Simulation summary

Calculations on SiMnSe₄ [C2/m, no. 12] with HSE12s yield a calculated energy band gap of 0.00 eV.
Experiment gives unstrained As2Se3 (amorphous) an optical gap of 1.76 eV (300 K, liquid quenched). With r²SCAN, we obtain for As₂Se₃ [C2/m, no. 12] (uniaxially strained by +2% along [010]) a calculated energy band gap of 0.66 eV.
Calculations on Ag₃Au₃O₄ [R3̄m, no. 166] (uniaxially strained by +2.4% along [0001]) with TASK yield a density of electronic states g(E) within roughly 0.2 eV on either side of the Fermi level of 0.707 states/eV per atom.
Calculations on GeSb4Se7 [P-3m1] (+1% uniaxial strain along [1-100]) with r²SCAN+rVV10 yield a volume per atom of 26.4 Å³/atom.
With HISS, we obtain for Ti₂IrAl₅ [C2/m, no. 12] a calculated energy band gap of 0.00 eV.
Calculations on In₂S₃ [Cc, no. 9] (-4.5% [010] uniaxial strain, lateral dimensions fixed) with mBEEF yield an electron band mass of 0.26 mₑ.
With GGA-PBEsol, we obtain for CaLa₂SnO₆ [R3̄, no. 148] an electron band mass of 0.55 mₑ.
With r²SCAN, we obtain for Hg4CdSe2Te3 [R3m] a lattice parameter a of 4.540 angstrom, a cell length c of 55.49 angstrom, a crystal density of 7.321 g/cm^3 and a nearest-neighbor distance averaged over all atoms of 2.758 angstrom.
Calculations on Nb₁₀Pb₇ [P3̄1m, no. 162] with GGA-PBEsol yield a ΔHf of 0.26 eV atom⁻¹.
Calculations on Pt₃AgCu₂Al₂ [Pmmm, no. 47] with MACE-MPA-0 (machine-learned potential) (remark: without LO-TO splitting) yield a highest optical phonon frequency at Γ of 302 cm^-1.
With MS1, we obtain for MnCo₂In₃ [P4/mmm, no. 123] a density of electronic states g(E) within roughly 0.2 eV on either side of the Fermi level of 0.629 states/eV per atom, a spin polarization near the Fermi level of -45.34 % and a largest on-site spin moment of 3.402 μ_B.
Calculations on ZnCu₂Ag [P4/mmm, no. 123] with HSE06 yield a lowest optical phonon frequency at Γ (imaginary shown as negative) of 113.4 cm^-1.
With r²SCAN, we obtain for Hf3ZrO8 [P-42m] (remark: without LO-TO splitting) a highest optical phonon frequency at Γ of 729 cm^-1.
Calculations on ZrCo₅ [F4̄3m, no. 216] with LDA (VWN) yield a total magnetic moment per atom of 1.02 μ_B/atom.
Calculations on Hf2Ni12Si7 [P-3] with HSE06 (remark: doubtful: it includes the strain energy of another functional's geometry) yield a ΔHf of -0.66 eV atom⁻¹.
With GGA-PBEsol, we obtain for Sr₂NiAuAl₄ [Amm2, no. 38] a ΔHf of -0.48 eV atom⁻¹.